Calculated properties

According to PBE0, a neutral Te vacancy (V$_\text{Te}$) in Fe1 Rb1 Te2 [C2/c] (calculated in a cell of 32 atoms) has a calculated max. energy gap near E$_{F}$ of 2.498 eV, a calculated energy separation between the highest filled and lowest empty states of 2.498 eV, a net spin magnetisation per cell of 0.000 μ_B and a largest atomic spin magnetic moment of 3.559 μ_B. According to PBEsol, the Ge2 Si1 Sn1(11$\bar{2}$0) surface [P3m1] (8.2 Å thick hydrogen-passivated film) has a centre-to-centre vertical distance between the film's highest and lowest atoms other than hydrogen of 6.414 Å and a closest contact distance among atoms other than hydrogen of 2.402 Å. At the PBEsol level, the Ga1 In1 S2(100) surface [Pmn2$_{1}$] (d$_{slab}$ = 3.8 Å) shows a valence band maximum below the vacuum level of 5.68 eV. According to r2SCAN, Cd2 Se1 Te1 [P3m1] has a ΔE$_{f}$ of -0.64 eV atom⁻¹. According to PBE, SnCd2Se2Te [P3m1] has a near-Fermi-level density of states (DOS, window half-width ≈ 0.2 eV) of 0.141 states/eV per atom. According to optB88-vdW, a sheet of Pt2SSe3 [P2/m] (2 layers) has a work function Φ of 4.84 eV. According to MACE-MPA-0 (machine-learned potential), a Se-on-C substitution (Se$_\text{C}$) in C3 Hf4 N1 [Pm$\bar{3}$m] (1 in every 12 substituted) has a ΔE$_{sub}$ of 1.92 eV. According to PBEsol, chalcopyrite CdSnSb$_{2}$ (with +0.75% equibiaxial strain applied parallel to (001)) has a unit cell dimension a of 6.545 Å and a c lattice constant of 12.77 Å.